## Nb2Fe3Co (R-3m), Ni substituting for Co, 1 in 4
HSE06 results
substitution energy: 0.1 eV

## Mn2Ga2Si (manganese gallium silicide) (P-3m1, #164)
r²SCAN+SOC results
magnetic moment per atom: 1.0 μB/atom

## Ta6W5Al (Immm), (001) surface, 13.6 Å film
PBEsol results
surface formation energy: 3.2 J/m2

## famatinite Cu3SbS4, Li replacing Sb (Li_Sb), on 1 of 4 sublattice sites
LDA results
remark: doubtful: it includes the strain energy of another functional's geometry
substitution energy: -0.5 eV

## Fe7Co intermetallic (Fmmm, #69)
EAM (force field) results
bulk elastic modulus: 113 GPa

## H2MnPCO6 (C2/m, #12), Ni replacing Mn (Ni_Mn), on 1 of 4 sublattice sites
HSE06 results
unit-cell parameter a: 6.042 Å
lattice constant b: 14.88 Å
c lattice constant: 5.511 Å
average distance from the dopant site to its 6 nearest neighbors: 2.123 Å
relative variation of the volume per atom: -2.131 %

## La2Au4Ag3, (001) film, about 7 Å thick (on the ordered crystal's own axes), with Pt for the outermost Au
PBEsol results
work function Φ: 4.0 eV

## Sr2ZnPAs (Cmc2_1, #36), (100) surface, 4.2 Å slab
PBEsol results
theoretical smallest valence-to-conduction band gap at the same k-point: 0.375 eV

## BaSrTe2 (barium strontium telluride) (R3m, #160), (11-20) surface, 11.7 Å slab
HSE06 results
theoretical smallest valence-to-conduction band gap at the same k-point: 2.590 eV

## GaSnTe (gallium tin telluride) (R-3m, #166), sheet, 1L
HSE12 results
ionization potential: 4.6 eV

## LiSn3BiTe5 (R3m), (11-20) surface, 6.6 Å film
HSE06 results
ionization potential: 4.9 eV

## Au2Al (I41/amd), neutral Au-on-Al antisite, 30-atom cell, Au-rich
PBEsol results
energy of formation: 0.2 eV